DFT results

## YCu2Zn (Pnma), (100) surface, 6.8 Å film
hybrid DFT (HSE06) results
density of states within about 0.2 eV of the Fermi level: 0.410 states/eV per atom

## Mg2CuAl (P4mm)
DFT (r2SCAN) results
density of states within about 0.2 eV of the Fermi level: 0.326 states/eV per atom
mean Fermi velocity: 10.36 10⁵ m/s

## TaTi2SiC4 (P3m1)
r2SCAN+D3(BJ) results
density of states within about 0.2 eV of the Fermi level: 0.268 states/eV per atom

## CaBi (P63/mmc), (10-10) surface, 4.2 Å film
r2SCAN+SOC results
remark: doubtful
density of states within about 0.2 eV of the Fermi level: 0.317 states/eV per atom

## ZrNi2Si2 (I4/mmm), (100) surface, 7.5 Å film
DFT-PBEsol results
density of states within about 0.2 eV of the Fermi level: 0.870 states/eV per atom

## CuTi5 (No. 65)
TM results
density of states within about 0.2 eV of the Fermi level: 1.465 states/eV per atom

## Ni3InAl2, (110) film, about 8 Å thick (on the ordered crystal's own axes), with Mg for the outermost Al
DFT-PBEsol results
density of states within about 0.2 eV of the Fermi level: 0.476 states/eV per atom

## In4Rh (No. 123)
WC results
density of states within about 0.2 eV of the Fermi level: 0.533 states/eV per atom

## PuPd2Si2 (I4/mmm), (100) surface, 4.0 Å film
TASK results
remark: not the ground state
density of states within about 0.2 eV of the Fermi level: 1.079 states/eV per atom
spin polarisation near the Fermi level: 34.52 %
largest spin moment on one atom: 5.507 μB

## BaSc2As2 (I4/mmm), (100) surface, 4.4 Å film
DFT-PBEsol results
density of states within about 0.2 eV of the Fermi level: 1.357 states/eV per atom

## Pd3W(100) slab (No. 139), 3.8 Å film
WC results
remark: doubtful
density of states within about 0.2 eV of the Fermi level: 1.122 states/eV per atom

## SrNi4P2 (P42/mnm), (001) surface, 8.7 Å film
r2SCAN+rVV10 results
density of states within about 0.2 eV of the Fermi level: 0.845 states/eV per atom

## Ca2Zn3 (Immm), (100) surface, 6.6 Å film
HSEsol results
density of states within about 0.2 eV of the Fermi level: 0.500 states/eV per atom

## Y2RuNi (P4/mmm), (110) surface, 11.9 Å film
DFT (LDA) results
remark: doubtful
density of states within about 0.2 eV of the Fermi level: 0.732 states/eV per atom

## TiTe2 (No. 186), atomically thin sheet, 4 layers
r2SCAN+D3(BJ) results
density of states within about 0.2 eV of the Fermi level: 0.420 states/eV per atom

## CoFe4(010) slab (No. 69), 7.9 Å film
hybrid DFT (HSE06) results
density of states within about 0.2 eV of the Fermi level: 0.341 states/eV per atom
spin polarisation near the Fermi level: -41.28 %
largest spin moment on one atom: 3.160 μB